Relaxed structures from a DFT study of these cases, among others:
- an antiparallel bilayer of MgCl2 on PtSe2 in AbC AcB stacking; sites lettered from the bottom, anions in capitals, strained to a common lattice
- an antiparallel bilayer of MgCl2 on PtSe2 in AbC BaC stacking; sites lettered from the bottom, anions in capitals, strained to a common lattice
- an antiparallel bilayer of MgCl2 on PtSe2 midway between AbC AcB and AbC BaC stacking; sites lettered from the bottom, anions in capitals, strained to a common lattice
- an antiparallel bilayer of MgCl2 on PtSe2 in AbC CbA stacking; sites lettered from the bottom, anions in capitals, strained to a common lattice
- an antiparallel bilayer of MgCl2 on PtSe2 sliding from AbC AcB to AbC BaC stacking; sites lettered from the bottom, anions in capitals, strained to a common lattice
- an antiparallel bilayer of MgCl2 on PtSe2 with its upper layer shifted 1/6 of the cell's long diagonal from AbC CbA stacking; sites lettered from the bottom, anions in capitals, strained to a common lattice
- an antiparallel bilayer of MgCl2 on PtSe2 with its upper layer shifted 5/12 of the cell's long diagonal from AbC CbA stacking; sites lettered from the bottom, anions in capitals, strained to a common lattice
- an antiparallel bilayer of MgCl2 on PtSe2 with its upper layer shifted 7/12 of the cell's long diagonal from AbC CbA stacking; sites lettered from the bottom, anions in capitals, strained to a common lattice

They can include metastable forms, forms that only their symmetry keeps from distorting, and reference structures, such as a clean host or a free molecule. Many lattices were held, and may come from another functional.

A free-standing sheet (2 Cl and 1 Mg atoms), relaxed in r2SCAN+rVV10:
3
Lattice="3.1708 -1.8307 0 3.1708 1.8307 0 0 0 17" pbc="T T F"
Cl 0 0 7.148
Mg 2.114 0 8.5
Cl 4.228 0 9.852

A free-standing sheet (2 Cl, 1 Mg, 1 Pt and 2 Se atoms), relaxed in r2SCAN+rVV10:
6
Lattice="3.1708 -1.8307 0 3.1708 1.8307 0 0 0 23" pbc="T T F"
Se 0 0 6.899
Pt 2.114 0 8.239
Se 4.228 0 9.581
Cl 4.228 0 13.398
Mg 2.114 0 14.749
Cl 0 0 16.101

A free-standing sheet (2 Cl, 1 Mg, 1 Pt and 2 Se atoms), relaxed in r2SCAN+rVV10 with the layers' lateral shift held:
6
Lattice="3.1708 -1.8307 0 3.1708 1.8307 0 0 0 23" pbc="T T F"
Se 0.001 0 7.023
Pt 2.115 0 8.364
Se 4.226 0 9.705
Cl 5.291 0 13.274
Mg 3.169 0 14.625
Cl 1.053 0 15.976

A free-standing sheet (2 Cl, 1 Mg, 1 Pt and 2 Se atoms), relaxed in r2SCAN+rVV10:
6
Lattice="3.1708 -1.8307 0 3.1708 1.8307 0 0 0 23" pbc="T T F"
Se 0 0 7.203
Pt 2.114 0 8.545
Se 4.228 0 9.883
Cl 0 0 13.095
Mg 4.228 0 14.445
Cl 2.114 0 15.797

A free-standing sheet (2 Cl, 1 Mg, 1 Pt and 2 Se atoms), relaxed in r2SCAN+rVV10 with the layers' lateral shift held:
6
Lattice="3.1708 -1.8307 0 3.1708 1.8307 0 0 0 23" pbc="T T F"
Se -0.001 0 7.171
Pt 2.113 0 8.513
Se 4.229 0 9.852
Cl 0.527 0 13.127
Mg 4.757 0 14.477
Cl 2.644 0 15.828

A free-standing sheet (2 Cl, 1 Mg, 1 Pt and 2 Se atoms), relaxed in r2SCAN+rVV10 with the layers' lateral shift held:
6
Lattice="3.1708 -1.8307 0 3.1708 1.8307 0 0 0 23" pbc="T T F"
Se 0 0 7.145
Pt 2.113 0 8.486
Se 4.228 0 9.826
Cl 1.059 0 13.152
Mg 5.284 0 14.503
Cl 3.17 0 15.855

A free-standing sheet (2 Cl, 1 Mg, 1 Pt and 2 Se atoms), relaxed in r2SCAN+rVV10 with the layers' lateral shift held:
6
Lattice="3.1708 -1.8307 0 3.1708 1.8307 0 0 0 23" pbc="T T F"
Se 0.001 0 7.175
Pt 2.114 0 8.516
Se 4.227 0 9.856
Cl 1.59 0 13.123
Mg 5.812 0 14.473
Cl 3.696 0 15.825

A free-standing sheet (2 Cl, 1 Mg, 1 Pt and 2 Se atoms), relaxed in r2SCAN+rVV10:
6
Lattice="3.1708 -1.8307 0 3.1708 1.8307 0 0 0 23" pbc="T T F"
Se 0 0 7.202
Pt 2.114 0 8.544
Se 4.228 0 9.883
Cl 2.114 0 13.095
Mg 0 0 14.445
Cl 4.228 0 15.797

A free-standing sheet (2 Cl, 1 Mg, 1 Pt and 2 Se atoms), relaxed in r2SCAN+rVV10 with the layers' lateral shift held:
6
Lattice="3.1708 -1.8307 0 3.1708 1.8307 0 0 0 23" pbc="T T F"
Se 6.34 0 7.026
Pt 2.113 0 8.367
Se 4.23 0 9.707
Cl 3.164 0 13.271
Mg 1.059 0 14.622
Cl 5.29 0 15.974

A free-standing sheet (2 Cl and 1 Mg atoms), relaxed in rev-vdW-DF2:
3
Lattice="3.1907 -1.8422 0 3.1907 1.8422 0 0 0 17" pbc="T T F"
Cl 0 0 7.143
Mg 2.127 0 8.5
Cl 4.254 0 9.857

A free-standing sheet (2 Cl, 1 Mg, 1 Pt and 2 Se atoms), relaxed in rev-vdW-DF2:
6
Lattice="3.1907 -1.8422 0 3.1907 1.8422 0 0 0 23" pbc="T T F"
Se 0 0 6.923
Pt 2.127 0 8.269
Se 4.254 0 9.617
Cl 4.254 0 13.362
Mg 2.127 0 14.72
Cl 0 0 16.077

A free-standing sheet (2 Cl, 1 Mg, 1 Pt and 2 Se atoms), relaxed in rev-vdW-DF2 with the layers' lateral shift held:
6
Lattice="3.1907 -1.8422 0 3.1907 1.8422 0 0 0 23" pbc="T T F"
Se 0.001 0 7.037
Pt 2.128 0 8.384
Se 4.252 0 9.73
Cl 5.324 0 13.249
Mg 3.189 0 14.606
Cl 1.059 0 15.963

A free-standing sheet (2 Cl, 1 Mg, 1 Pt and 2 Se atoms), relaxed in rev-vdW-DF2:
6
Lattice="3.1907 -1.8422 0 3.1907 1.8422 0 0 0 23" pbc="T T F"
Se 0 0 7.219
Pt 2.127 0 8.568
Se 4.254 0 9.911
Cl 0 0 13.067
Mg 4.254 0 14.423
Cl 2.127 0 15.78

A free-standing sheet (2 Cl, 1 Mg, 1 Pt and 2 Se atoms), relaxed in rev-vdW-DF2 with the layers' lateral shift held:
6
Lattice="3.1907 -1.8422 0 3.1907 1.8422 0 0 0 23" pbc="T T F"
Se -0.001 0 7.185
Pt 2.126 0 8.533
Se 4.256 0 9.877
Cl 0.53 0 13.101
Mg 4.787 0 14.458
Cl 2.66 0 15.815

A free-standing sheet (2 Cl, 1 Mg, 1 Pt and 2 Se atoms), relaxed in rev-vdW-DF2 with the layers' lateral shift held:
6
Lattice="3.1907 -1.8422 0 3.1907 1.8422 0 0 0 23" pbc="T T F"
Se 0 0 7.159
Pt 2.126 0 8.507
Se 4.255 0 9.852
Cl 1.065 0 13.126
Mg 5.317 0 14.483
Cl 3.19 0 15.84

A free-standing sheet (2 Cl, 1 Mg, 1 Pt and 2 Se atoms), relaxed in rev-vdW-DF2 with the layers' lateral shift held:
6
Lattice="3.1907 -1.8422 0 3.1907 1.8422 0 0 0 23" pbc="T T F"
Se 0.001 0 7.183
Pt 2.127 0 8.53
Se 4.254 0 9.876
Cl 1.599 0 13.103
Mg 5.848 0 14.46
Cl 3.72 0 15.817

A free-standing sheet (2 Cl, 1 Mg, 1 Pt and 2 Se atoms), relaxed in rev-vdW-DF2:
6
Lattice="3.1907 -1.8422 0 3.1907 1.8422 0 0 0 23" pbc="T T F"
Se 0 0 7.212
Pt 2.127 0 8.559
Se 4.254 0 9.905
Cl 2.127 0 13.074
Mg 0 0 14.431
Cl 4.254 0 15.788

A free-standing sheet (2 Cl, 1 Mg, 1 Pt and 2 Se atoms), relaxed in rev-vdW-DF2 with the layers' lateral shift held:
6
Lattice="3.1907 -1.8422 0 3.1907 1.8422 0 0 0 23" pbc="T T F"
Se 6.38 0 7.039
Pt 2.126 0 8.385
Se 4.256 0 9.732
Cl 3.183 0 13.247
Mg 1.066 0 14.604
Cl 5.323 0 15.961

A free-standing sheet (2 Cl and 1 Mg atoms), relaxed in optB86b-vdW:
3
Lattice="3.1869 -1.84 0 3.1869 1.84 0 0 0 17" pbc="T T F"
Cl 0 0 7.141
Mg 2.125 0 8.5
Cl 4.249 0 9.859

A free-standing sheet (2 Cl, 1 Mg, 1 Pt and 2 Se atoms), relaxed in optB86b-vdW:
6
Lattice="3.1869 -1.84 0 3.1869 1.84 0 0 0 23" pbc="T T F"
Se 0 0 6.925
Pt 2.125 0 8.273
Se 4.249 0 9.623
Cl 4.249 0 13.356
Mg 2.125 0 14.716
Cl 0 0 16.075

A free-standing sheet (2 Cl, 1 Mg, 1 Pt and 2 Se atoms), relaxed in optB86b-vdW with the layers' lateral shift held:
6
Lattice="3.1869 -1.84 0 3.1869 1.84 0 0 0 23" pbc="T T F"
Se 0.001 0 7.039
Pt 2.126 0 8.387
Se 4.247 0 9.736
Cl 5.319 0 13.243
Mg 3.185 0 14.602
Cl 1.057 0 15.961

A free-standing sheet (2 Cl, 1 Mg, 1 Pt and 2 Se atoms), relaxed in optB86b-vdW:
6
Lattice="3.1869 -1.84 0 3.1869 1.84 0 0 0 23" pbc="T T F"
Se 0 0 7.216
Pt 2.125 0 8.567
Se 4.249 0 9.911
Cl 0 0 13.067
Mg 4.249 0 14.424
Cl 2.125 0 15.783

A free-standing sheet (2 Cl, 1 Mg, 1 Pt and 2 Se atoms), relaxed in optB86b-vdW with the layers' lateral shift held:
6
Lattice="3.1869 -1.84 0 3.1869 1.84 0 0 0 23" pbc="T T F"
Se -0.001 0 7.183
Pt 2.124 0 8.533
Se 4.251 0 9.879
Cl 0.529 0 13.1
Mg 4.781 0 14.458
Cl 2.657 0 15.816

A free-standing sheet (2 Cl, 1 Mg, 1 Pt and 2 Se atoms), relaxed in optB86b-vdW with the layers' lateral shift held:
6
Lattice="3.1869 -1.84 0 3.1869 1.84 0 0 0 23" pbc="T T F"
Se 0 0 7.158
Pt 2.124 0 8.507
Se 4.25 0 9.854
Cl 1.064 0 13.124
Mg 5.311 0 14.483
Cl 3.186 0 15.842

A free-standing sheet (2 Cl, 1 Mg, 1 Pt and 2 Se atoms), relaxed in optB86b-vdW with the layers' lateral shift held:
6
Lattice="3.1869 -1.84 0 3.1869 1.84 0 0 0 23" pbc="T T F"
Se 0.001 0 7.181
Pt 2.124 0 8.53
Se 4.249 0 9.877
Cl 1.598 0 13.101
Mg 5.841 0 14.46
Cl 3.715 0 15.818

A free-standing sheet (2 Cl, 1 Mg, 1 Pt and 2 Se atoms), relaxed in optB86b-vdW:
6
Lattice="3.1869 -1.84 0 3.1869 1.84 0 0 0 23" pbc="T T F"
Se 0 0 7.209
Pt 2.125 0 8.558
Se 4.249 0 9.906
Cl 2.125 0 13.073
Mg 0 0 14.432
Cl 4.249 0 15.79

A free-standing sheet (2 Cl, 1 Mg, 1 Pt and 2 Se atoms), relaxed in optB86b-vdW with the layers' lateral shift held:
6
Lattice="3.1869 -1.84 0 3.1869 1.84 0 0 0 23" pbc="T T F"
Se 6.372 0 7.04
Pt 2.124 0 8.389
Se 4.251 0 9.737
Cl 3.179 0 13.242
Mg 1.065 0 14.601
Cl 5.317 0 15.96

A free-standing sheet (2 Cl and 1 Mg atoms), relaxed in LDA:
3
Lattice="3.1492 -1.8182 0 3.1492 1.8182 0 0 0 17" pbc="T T F"
Cl 0 0 7.165
Mg 2.099 0 8.5
Cl 4.199 0 9.835

A free-standing sheet (2 Cl, 1 Mg, 1 Pt and 2 Se atoms), relaxed in LDA:
6
Lattice="3.1492 -1.8182 0 3.1492 1.8182 0 0 0 23" pbc="T T F"
Se 0 0 6.997
Pt 2.099 0 8.318
Se 4.199 0 9.639
Cl 4.199 0 13.331
Mg 2.1 0 14.668
Cl 0 0 16.003

A free-standing sheet (2 Cl, 1 Mg, 1 Pt and 2 Se atoms), relaxed in LDA with the layers' lateral shift held:
6
Lattice="3.1492 -1.8182 0 3.1492 1.8182 0 0 0 23" pbc="T T F"
Se 0.001 0 7.118
Pt 2.1 0 8.438
Se 4.198 0 9.759
Cl 5.252 0 13.211
Mg 3.148 0 14.547
Cl 1.047 0 15.882

A free-standing sheet (2 Cl, 1 Mg, 1 Pt and 2 Se atoms), relaxed in LDA:
6
Lattice="3.1492 -1.8182 0 3.1492 1.8182 0 0 0 23" pbc="T T F"
Se 0 0 7.337
Pt 2.099 0 8.66
Se 4.199 0 9.977
Cl 0 0 12.993
Mg 4.199 0 14.327
Cl 2.1 0 15.662

A free-standing sheet (2 Cl, 1 Mg, 1 Pt and 2 Se atoms), relaxed in LDA with the layers' lateral shift held:
6
Lattice="3.1492 -1.8182 0 3.1492 1.8182 0 0 0 23" pbc="T T F"
Se 0 0 7.291
Pt 2.099 0 8.613
Se 4.2 0 9.932
Cl 0.523 0 13.038
Mg 4.724 0 14.373
Cl 2.626 0 15.708

A free-standing sheet (2 Cl, 1 Mg, 1 Pt and 2 Se atoms), relaxed in LDA with the layers' lateral shift held:
6
Lattice="3.1492 -1.8182 0 3.1492 1.8182 0 0 0 23" pbc="T T F"
Se 0 0 7.261
Pt 2.099 0 8.582
Se 4.2 0 9.902
Cl 1.051 0 13.068
Mg 5.248 0 14.404
Cl 3.148 0 15.739

A free-standing sheet (2 Cl, 1 Mg, 1 Pt and 2 Se atoms), relaxed in LDA with the layers' lateral shift held:
6
Lattice="3.1492 -1.8182 0 3.1492 1.8182 0 0 0 23" pbc="T T F"
Se 0.001 0 7.287
Pt 2.099 0 8.608
Se 4.199 0 9.929
Cl 1.578 0 13.041
Mg 5.773 0 14.378
Cl 3.671 0 15.713

A free-standing sheet (2 Cl, 1 Mg, 1 Pt and 2 Se atoms), relaxed in LDA:
6
Lattice="3.1492 -1.8182 0 3.1492 1.8182 0 0 0 23" pbc="T T F"
Se 0 0 7.322
Pt 2.099 0 8.643
Se 4.199 0 9.963
Cl 2.099 0 13.007
Mg 0 0 14.344
Cl 4.199 0 15.679

A free-standing sheet (2 Cl, 1 Mg, 1 Pt and 2 Se atoms), relaxed in LDA with the layers' lateral shift held:
6
Lattice="3.1492 -1.8182 0 3.1492 1.8182 0 0 0 23" pbc="T T F"
Se 6.298 0 7.121
Pt 2.099 0 8.441
Se 4.2 0 9.762
Cl 3.145 0 13.208
Mg 1.051 0 14.544
Cl 5.252 0 15.879

A free-standing sheet (2 Cl, 1 Mg, 1 Pt and 2 Se atoms), relaxed in r2SCAN+rVV10 with the layers' lateral shift held:
6
Lattice="3.1708 -1.8307 0 3.1708 1.8307 0 0 0 23" pbc="T T F"
Se 3.171 1.829 7.1
Pt 2.113 -0.001 8.441
Se 4.228 0.003 9.781
Cl 1.058 0.452 13.198
Mg 5.284 0.459 14.549
Cl 3.17 0.462 15.9
